Computed values

Within rev-vdW-DF2, the Ru(CO)₄ adsorbate on the aluminum-terminated (100) face of RuAl already covered by 14.9 additional aluminum atoms per square nanometer (1.07 nm² cell) (remark: the layer is metastable) is found to have a shortest interfacial Ru–Al bond, adsorbate Ru to surface Al of 2.60 Å, a shortest interfacial C–Al bond, adsorbate C to surface Al of 1.99 Å, a shortest interfacial O–Al bond, adsorbate O to surface Al of 1.84 Å, a longest ruthenium-carbon bond length in the adsorbate of 2.50 Å and a longest carbon-oxygen bond length in the adsorbate of 1.50 Å. Within rev-vdW-DF2, RuCl₂(CO)₃(ads) on Al-precovered Ru(0001) with an Al areal density of 13.8 × 10^14 cm⁻² (1.02 nm² cell) (remark: an adsorbed state may be short-lived; it may split as it lands) is found to have a shortest interfacial Ru–Al bond, adsorbate Ru to surface Al of 2.62 Å, a shortest interfacial C–Al bond, adsorbate C to surface Al of 2.07 Å, a shortest interfacial O–Al bond, adsorbate O to surface Al of 1.90 Å, a shortest interfacial Cl–Al bond, adsorbate Cl to surface Al of 2.26 Å, a longest ruthenium-carbon bond length in the adsorbate of 1.95 Å and a longest carbon-oxygen bond length in the adsorbate of 1.28 Å.